Calculations on Rh₈Ni(1 1 0) in I4/mmm (11.3 Å film) with DFT (PBEsol) yield a surface energy γ of 2.78 J m⁻². With hybrid DFT (HSE06), we obtain for the (010) surface of La6NO5 in C2/m (10.9 Å film) (remark: doubtful: it includes the strain energy of another functional's geometry) a surface energy γ of 1.20 J m⁻².